DFT results

formula & space group & system & method & remark & result \\
\hline
TiGeO$_{4}$(010) surface & #65 & 12.9 Å slab & DFT (PBEsol) & - & E$_{surf}$ 0.9 J m⁻² \\
B1 AlN(110) surface & - & 15.7 Å slab & BLYP & doubtful: it includes the strain energy of another functional's geometry & E$_{surf}$ 2.6 J m⁻² \\
InGaAlP$_{3}$ & #156 & Cd$_{\mathrm{In}}$, sublattice concentration 1/4 & B3LYP & doubtful: the k-mesh, or the interpolation on it, may be too coarse & calculated width of the largest electronic gap close to E$_{F}$ 1.632 eV; cell spin magnetic moment 0.000 Bohr magnetons; maximum spin magnetic moment on a single atom 0.000 Bohr magnetons \\
ordered Hf$_{0.6}$Ti$_{0.4}$N(100) surface & #12 & 18.2 Å slab & DFT (PBE) & - & density of states within about 0.2 eV of the Fermi energy 0.444 states/eV per atom \\